At the GGA-PBEsol level, MoV2N (space group P4/nmm) shows a lowest zone-center optical phonon frequency (negative if imaginary) of 93.76 cm^-1.
At the r²SCAN level, tetragonal ordered Sn$_{0.5}$Ge$_{3.5}$C (space group I$\bar{4}$m2) (+2% biaxial strain in the (100) plane, other dimensions held) shows a lowest zone-center optical phonon frequency (negative if imaginary) of 45.84 cm^-1.
At the PET-MAD-S 1.6+D3(BJ) (machine-learned potential) level, tetragonal AlGaN$_3$Sc (space group I4mm) shows a lowest zone-center optical phonon frequency (negative if imaginary) of 153.4 cm^-1.
According to GGA-PBEsol, monoclinic CoHgMg$_2$Zn$_2$ (space group C2/m) has a lowest zone-center optical phonon frequency (negative if imaginary) of 48.11 cm^-1.